Simulation summary

bare CoSi2(111), ending in a Si-Co-Si trilayer versus amorphous SiO2 with 4.1 OH per nm², initial uptake of HfCl4 with no inhibitor, precursor partial pressure 10 Pa by transition-state theory on r2SCAN+rVV10 (no better than guessing on published processes) (remark: this method missed its lab check on sticking probabilities; first steps on ideal surfaces, not a film's selectivity; one patch of a glass that a learned potential made; the limits are for a further step that takes 1 s or no time; the slab has a lower form; this approach missed its lab check on selectivity; uptake on CoSi2(111) may be too high) → lower limit of log10 of the uptake rate on CoSi<sub>2</sub>(111) over that on SiO<sub>2</sub> at 150 °C -3.3, lower limit of log10 of the uptake rate on CoSi<sub>2</sub>(111) over that on SiO<sub>2</sub> at 250 °C -5.9, lower limit of log10 of the uptake rate on CoSi<sub>2</sub>(111) over that on SiO<sub>2</sub> at 350 °C -7.6, upper-bound log10 uptake-rate ratio CoSi<sub>2</sub>(111)/SiO<sub>2</sub> at 150 °C 0.0, upper-bound log10 uptake-rate ratio CoSi<sub>2</sub>(111)/SiO<sub>2</sub> at 250 °C 0.0, upper-bound log10 uptake-rate ratio CoSi<sub>2</sub>(111)/SiO<sub>2</sub> at 350 °C 0.0